* diamond NV⁻ colour centre with strain components of (+1.5, −0.5, 0)% at a ¹³C concentration of 1.45%: r2SCAN with core polarisation A_iso(¹³C, C1) 139 MHz
* ClV⁺ in 3C-SiC with back Sn at (0, 0, +1)% strain, 0.8% ¹³C and 7% ²⁹Si: our DFT code (PBE, 216 sites) and PyCCE A_iso(¹³C, C1) 57.1 MHz, nuclear memories per centre 0.745, inhomogeneous spin coherence time 0.463 µs, T2 1.10 ms
* singly negative NV centre in zinc-blende SiC with a lattice strain of (+2, +2, +2)% and a nuclear spin bath of 1.1% ¹³C and 4.7% ²⁹Si: VASP (PBE) and PyCCE A_iso(¹³C, C1) 34.2 MHz, nuclear memories per centre 0.556, inhomogeneous spin coherence time 2.47 µs